mBEEF predicts that LT-TiPtGe (+0.75% uniaxial strain along [110]) has a strain energy of 0.332 meV/atom and a σ (uniaxial, tension positive) of 1.038 GPa.

HSE06 predicts that Zn4Al in #65 has a lowest Γ-point phonon frequency excluding acoustic modes (imaginary reported as negative) of -57.23 cm^-1.

GW (G0W0@HSE06) predicts that ordered Ga0.6Al0.4As0.2Sb0.8 in #44 (+0.75% uniaxial strain along [010]) has a calculated band-gap energy of 1.11 eV.

HSE06 gives V6AlZn in #200 a DOS within ~0.2 eV of EF of 1.171 states/eV per atom.